DFT results

AgGa2S3Br in Cm, on the lattice of AgGa2S3I | r2SCAN meta-GGA | B_0: 32 GPa
Eu2Zn2GeSn in P-6m2 | r2SCAN meta-GGA (remark: doubtful: it relaxed to a cell whose proportions differ from the given one's by over 8%) | B_0: 49 GPa
Sc6SnTe4S in C2/m | PET-MAD-S 1.6 (machine-learned potential) | B_0: 61 GPa
CaCo2Pb2 in I4/mmm | HSE06 hybrid DFT | B_0: 74 GPa
Ag2SnCl6 in R-3 | PET-MAD-S 1.6+D3(BJ) (machine-learned potential) | B_0: 20 GPa
Ba4PtNi in C2/m | PET-OMat-S (machine-learned potential) | B_0: 12 GPa
SnSi5 in R32 | GFN1-xTB (tight binding) | B_0: 82 GPa
Hf2Zr4FeSn2 in Amm2 | r2SCAN meta-GGA | B_0: 118 GPa
SrMg5Bi4 in P-3m1 | SevenNet-l3i5 (machine-learned potential) | B_0: 35 GPa
TiAlCu3 in R-3m, R-3m order with 57% unlike pairs | SevenNet-0 (machine-learned potential) | B_0: 142 GPa
Cs2Ag2ZrSe4 in P1 | PET-MAD-S 1.6+D3(BJ) (machine-learned potential) | B_0: 19 GPa
LaLu2Ni4Zn2 in C2/m | MACE-MPA-0 (machine-learned potential) | B_0: 85 GPa
LaYO2Te in I4mm | SevenNet-0 (machine-learned potential) | B_0: 65 GPa
cubic potassium tantalum oxide | r2SCAN meta-GGA | B_0: 210 GPa; vs experiment: bulk modulus 230 GPa
Ba3SrFe2Se9 in P3m1 | r2SCAN meta-GGA (remark: not the ground state) | B_0: 38 GPa
Ta2WMo5 in I4/mmm | DFT (PBEsol) | B_0: 269 GPa
Nb5Sn in Cmmm | HSE06 hybrid DFT | B_0: 176 GPa
MoGaO4 in Cmmm | DFT (PBEsol) | B_0: 228 GPa
CaLaGdCu6 in P6/mmm | DFT (PBEsol) | B_0: 71 GPa
Ti2V3N5 in P-6m2 | SevenNet-l3i5 (machine-learned potential) | B_0: 272 GPa
YCu3B2 in P6/mmm | DFT (PBEsol) | B_0: 164 GPa
VMoP2 in P3m1 | PET-MAD-S 1.6 (machine-learned potential) | B_0: 189 GPa
TiGeO4 in I-4, on the lattice of SiGeO4 | vdW-DF2 | B_0: 27 GPa
VHf2NbO8 in Cmm2 | PET-OMat-S (machine-learned potential) | B_0: 201 GPa